{"formula": "CrNi4", "sg": "I4/m", "xc": "PBEsol+DMFT", "remark": "doubtful: the result may owe much to the strain of another method's geometry", "largest lasting moment of a d shell in the paramagnet [μB]": 0.879, "largest instantaneous moment of a d shell [μB]": 2.313, "mass enhancement of the quasiparticles": 1.769}
{"formula": "cubic SnF4", "sg": "I-43m", "case": "under 6 GPa pressure", "xc": "HSE06+D3", "computed smallest direct gap [eV]": 4.031}
{"formula": "triclinic SrCuAgGeS3Se", "sg": "P1", "xc": "HSE06", "remark": "doubtful: this method may have relaxed the cell to another structure than the given one", "volume [Å³/atom]": 22.5}
{"formula": "tetragonal AgAlGeSe4", "sg": "I-4", "xc": "LDA", "formation energy [eV/atom]": -0.43}